First-principles data

PBEsol predicts that orthorhombic Al3As3GaSb (space group No. 25) has an enthalpy of formation of -0.30 eV atom⁻¹.
PBEsol predicts that monoclinic Co2Ge3Ni2Si (space group No. 6) has an enthalpy of formation of -0.41 eV atom⁻¹.
MACE-MPA-0 (machine-learned potential) predicts that trigonal CSi2 (space group No. 156) has an enthalpy of formation of 0.10 eV atom⁻¹.
As measured, NNb (phase not stated) has a formation enthalpy of -237.7 kJ/mol, or -1.232 eV/atom (298 K). SevenNet-0 (machine-learned potential) gives WC-type NNb an enthalpy of formation of -0.99 eV atom⁻¹.
PET-OMat-S (machine-learned potential) gives trigonal Cd2SeTe (space group No. 156) an enthalpy of formation of -0.53 eV atom⁻¹.
PET-OMat-S (machine-learned potential) predicts that monoclinic Al2AsP (space group No. 8) has an enthalpy of formation of -0.55 eV atom⁻¹.
rVV10 gives monoclinic O6ThZr2 (space group No. 12) (remark: doubtful: it includes the strain energy of another functional's geometry) an enthalpy of formation of -3.76 eV atom⁻¹.
rSCAN predicts that tetragonal LaO2TeTi (space group No. 123) (remark: doubtful: it includes the strain energy of another functional's geometry) has an enthalpy of formation of -2.01 eV atom⁻¹.
LAK predicts that tetragonal AsPd2SbSr (space group No. 107) (remark: doubtful: it includes the strain energy of another functional's geometry) has an enthalpy of formation of -0.71 eV atom⁻¹.
PBEsol predicts that orthorhombic MoNi6Zr (space group No. 25) (remark: doubtful: it includes the strain energy of another functional's geometry) has an enthalpy of formation of -0.27 eV atom⁻¹.
LDA gives monoclinic CoNi3Pb3Si (space group No. 6) (remark: doubtful: it includes the strain energy of another functional's geometry) an enthalpy of formation of 0.06 eV atom⁻¹.
SevenNet-l3i5 (machine-learned potential) gives orthorhombic Hf2O6Zr (space group No. 71) an enthalpy of formation of -3.40 eV atom⁻¹.
MACE-MPA-0 (machine-learned potential) predicts that rhombohedral C4Hf5N (space group No. 166) has an enthalpy of formation of -1.22 eV atom⁻¹.
LDA predicts that monoclinic Co2NiPdSi8 (space group No. 12) (remark: doubtful: it includes the strain energy of another functional's geometry) has an enthalpy of formation of -0.51 eV atom⁻¹.
optB88-vdW predicts that triclinic Ge2SnTe3 (space group No. 1) (P1 order with 56% unlike pairs) has an enthalpy of formation of -0.19 eV atom⁻¹.
MACE-MPA-0 (machine-learned potential) gives cubic O8TiZr3 (space group No. 215) an enthalpy of formation of -3.41 eV atom⁻¹.